Calculated properties

At the DFT (r2SCAN) level, Ga3PAs2 (Imm2) shows a mass per unit volume of 4.937 g/cm3, an average nearest-neighbor distance ⟨d_NN⟩ of 2.393 Å, an a-axis lattice constant of 3.957 Å, a unit cell dimension b of 11.86 Å, a lattice parameter c of 5.590 Å and a mean distance between the gallium site and the 4 closest atoms of 2.422 Å.